HSE06-D3(BJ)//r²SCAN+rVV10 run on hydrogen-passivated (2×1) reconstruction of the silicon (001) surface, outside the reaction site, reaction CH3* + H* → CH4(g) (recombinative desorption) at the two atoms of one dimer (Ge-CH3 and Ge-H), periodic surface cell, 2.36 nm² (remark: not checked against measurements) finished: reaction energy to the separated products = 1.18 eV, reaction energy, final state = products on the surface before desorption = 0.96 eV, desorption energy of the gaseous product = 0.22 eV
HSE06-D3(BJ)//r²SCAN+rVV10 run on a-Si3N4 substrate with 4.3 NH2 and 4.3 NH per nm² after the Mo(cht)(CO)3 precursor has reacted to give surface-bound Mo(cht)(CO)2 and free CO, reaction Mo(cht)(CO)2* + H2 → MoH(cht)(CO)2* + H* (with that H on an atom that held the fragment), simulation cell cross-section 1.16 nm² (remark: not checked against measurements; its edge-sharing tetrahedra may be unusually reactive; one patch of a glass that a learned potential made; other bonds change too; the reference surface relaxed to a lower form; the slab has a lower form) finished: ΔE_rxn (separated reactants → adsorbed products) = 0.47 eV
r²SCAN on r²SCAN+rVV10 geometries run on amorphous phase of HfSiO4, reaction Si-O + H2 → Si-H + H-O of one molecule with one Si-O bond, one site picked for a low-lying product, d(Si–O) = 1.6 Å, ∠Si–O–Si = 130°, attacked Si bound to 4 O, leaving O to 2 Si (remark: the same calculation in r2SCAN+rVV10 missed its lab check on reaction energies; a learned potential made the glass; the search is unsure in glasses with a metal; the attacked bond doesn't fully break) finished: reaction energy relative to the gas-phase molecule and the pristine glass (negative = exothermic) = 0.31 eV
r²SCAN+rVV10//rev-vdW-DF2 run on the reaction TiNI2* → TiI2* + N* on N/Ti-terminated TiN(100) (remark: this method puts whole depositions too far uphill) finished: reaction energy at infinite separation of the adsorbed species = 3.00 eV
RPBE//rev-vdW-DF2 run on splitting of the cyclic adsorbate CH2CH2CHCHCH into adsorbed CpH and one hydrogen adatom on the silicon-terminated (111) facet of CoSi2 (remark: not checked against measurements) finished: reaction energy at infinite separation of the adsorbed species = 0.27 eV
rev-vdW-DF2//r²SCAN+rVV10 run on alpha-cristobalite SiO2 (101) surface, single silanol coverage 4.9 /nm², reaction O-Hf(NEtMe)3* + OH → O-Hf(NEtMe)2(NMeCHMe)* + H2O (hydrogen abstraction by a radical; following O-H* + Hf(NEtMe)4 → O-Hf(NEtMe)3* + HNEtMe; the grafted Hf is bonded to one O and one OH of the surface), periodic surface cell, 1.63 nm² (remark: not checked against measurements) finished: reaction energy ΔE, separated reactants → separated products = -1.47 eV
r²SCAN+rVV10//rev-vdW-DF2 run on BH2* dissociation to BH* + H* at the (111) surface of molybdenum (remark: not checked against measurements) finished: reaction energy at infinite separation of the adsorbed species = 0.10 eV
HSE06-D3(BJ)//r²SCAN+rVV10 run on H-terminated Si(110) (except at the reaction site), reaction Si2H5* + H* → SiH2* + SiH4(g) (elimination from an adsorbed fragment; the group's SiH3 leaves with the other site's H, and its Si atom bonds to that site) at two bonded surface atoms (Si-Si2H5 and Si-H), slab area 1.25 nm² per cell (remark: not checked against measurements) finished: reaction energy to the separated products = 1.81 eV, reaction energy (to the adsorbed products, before desorption) = 1.58 eV, desorption energy of the gas-phase product = 0.23 eV
r²SCAN+rVV10 run on amorphous Ta2O5 with 4.7 OH/nm², reaction O-H* + HfCp(OMe)3 → O-Hf(OMe)3* + CpH (HfCp(OMe)3 = (cyclopentadienyl)trimethoxohafnium), simulation cell cross-section 1.27 nm² (remark: not checked against measurements; one patch of a glass that a learned potential made; the slab has a lower form) finished: ΔE_rxn (separated reactants → adsorbed products) = -1.65 eV, overall reaction energy, separated reactants to separated products = -1.20 eV, desorption energy of the gaseous by-product = 0.45 eV
optB88-vdW//r²SCAN+rVV10 run on amorphous TiO2 with 4.1 OH per nm², reaction O-H* + Hf(MeCp)2Me(OMe) → O-Hf(MeCp)2(OMe)* + CH4 (Hf(MeCp)2Me(OMe) = methoxo(methyl)bis(methylcyclopentadienyl)hafnium), 1.46 nm² cell (remark: not checked against measurements; one patch of a glass that a learned potential made) finished: ΔE_rxn (separated reactants → adsorbed products) = -3.36 eV, overall reaction energy, separated reactants to separated products = -2.99 eV, desorption energy of the gaseous by-product = 0.38 eV
rev-vdW-DF2 run on CH2C(O)CHC(C)O* fragmentation step giving CH2C(CH)O* + CCO* on an Ru(10-11) slab (remark: not checked against measurements) finished: reaction energy at infinite separation of the adsorbed species = 0.07 eV
optB88-vdW//rev-vdW-DF2 run on AlFI2(a) → AlFI(a) + I(a) on CoAl(110)-Al/Co (remark: this method puts whole depositions too far uphill; an adsorbate has partly split; a bond is so stretched that an adsorbate may be little more than its pieces) finished: reaction energy at infinite separation of the adsorbed species = -0.43 eV
rev-vdW-DF2 run on SiHCH3* fragmentation step giving CH3* + SiH* on an Co(0001) slab (remark: not checked against measurements) finished: reaction energy at infinite separation of the adsorbed species = 0.47 eV
optB88-vdW//rev-vdW-DF2 run on dissociation of cyclo[C(CH2CH3)(SiI2)CHCHCHCH]* into cyclo[C(CH2CH3)(SiI)CHCHCHCH]* and I* on the Si-terminated IrSi(011) surface (axes b < a < c) (remark: not checked against measurements) finished: reaction energy at infinite separation of the adsorbed species = -0.11 eV
r²SCAN+rVV10//rev-vdW-DF2 run on *SiH2I2 → *SiH2I + *I on TaSi2(10-12) (Si-terminated) (remark: not checked against measurements; the surface itself rearranges) finished: reaction energy at infinite separation of the adsorbed species = -1.03 eV
RPBE//r²SCAN+rVV10 run on W(110), with half a layer of O in threefold hollows (2×1), reaction Hf(NEtMe)4 → C12H31HfN4* + H* (by C-H scission, on the surface's metal atoms; Hf(NEtMe)4 = tetrakis(ethylmethylamido)hafnium), 1.13 nm² cell (remark: not checked against measurements) finished: energy of the adsorbed products relative to the separated reactants, with surface annealing = 1.15 eV
r²SCAN+rVV10//rev-vdW-DF2 run on PtCl2_ad → PtCl_ad + Cl_ad on PtSi (011) (Si-terminated, axes b < a < c) (remark: this method puts whole depositions too far uphill) finished: reaction energy at infinite separation of the adsorbed species = -0.63 eV
r²SCAN+rVV10 run on (110)-oriented tantalum with a clean surface, etch step HBr(g) → Br (on 3 Ta) + H (on 3 Ta) (HBr breaking its H-Br bond), 1.23 nm^2 surface supercell (remark: not checked against measurements) finished: reaction energy ΔEr from the isolated reactants to the product = -4.01 eV
RPBE//rev-vdW-DF2 run on reaction Ni(CH3N(CH3)CH2C(CH3)O)(dmap)* → Ni(dmap)* + CH3N(CH3)CH2C(CH3)O* on Si-terminated NiSi2(111), dmap: 1-dimethylamino-2-propoxide (remark: this method puts whole depositions too far uphill) finished: reaction energy at infinite separation of the adsorbed species = -1.33 eV
optB88-vdW//rev-vdW-DF2 run on reaction Cu(CF3C(O)CC(CF3)O)(hfac)* → Cu(hfac)* + CF3C(O)CC(CF3)O* on Cu(111), hfac: hexafluoroacetylacetonate (remark: this method puts whole depositions too far uphill) finished: reaction energy at infinite separation of the adsorbed species = 0.16 eV
r²SCAN+rVV10//rev-vdW-DF2 run on reaction Rh(C2H4)2(acac)* → Rh(C2H4)(acac)* + C2H4* on Rh(111), acac: acetylacetonate (remark: this method puts whole depositions too far uphill; the slab's lower magnetic state isn't used) finished: reaction energy at infinite separation of the adsorbed species = -0.14 eV
rev-vdW-DF2 run on SiHCl3(ads) → SiHCl2(ads) + Cl(ads) on Si-terminated RhSi(011) (MnP type, axes b < a < c) (remark: not checked against measurements) finished: reaction energy at infinite separation of the adsorbed species = -1.49 eV
r²SCAN+rVV10//rev-vdW-DF2 run on the reaction Al(C2H5)Cl2* → Al(C2H5)Cl* + Cl* on Al/Ir-terminated IrAl(110) (remark: this method puts whole depositions too far uphill) finished: reaction energy at infinite separation of the adsorbed species = 0.06 eV
PBE0-D3(BJ) on r²SCAN+rVV10 geometries run on amorphous HfO2, reaction Hf-O + HBr → Hf-Br + H-O of one molecule with one Hf-O bond, lowest found in a search over such bonds (remark: the same calculation in r2SCAN+rVV10 missed its lab check on reaction energies; a learned potential made the glass; the search is unsure in glasses with a metal) finished: reaction energy relative to the gas-phase molecule and the pristine glass (negative = exothermic) = -0.51 eV